RuSi in Pm-3m, [111] tensile test under a steady hydrostatic tensile preload of 2 GPa, otherwise free to deform, stress and strain zeroed after preloading
functional: RPBE
true tensile stress (at 1% tensile strain): 1.69 GPa
true tensile stress (at 2.5% tensile strain): 4.18 GPa
true tensile stress (at 5% tensile strain): 7.90 GPa

TiAlN2 in I41/amd, P bound to the N vacancy, P in a N vacancy surrounded by 3 Al and 3 Ti, vacancy creation included, P supplied by PH3 decomposition to H2, removed N to pure N
functional: r²SCAN+rVV10 on rescaled r²SCAN geometries
remark: not checked against measurements
solution energy (without zero-point energy): 5.45 eV
solution energy (with zero-point energy from r2SCAN): 5.30 eV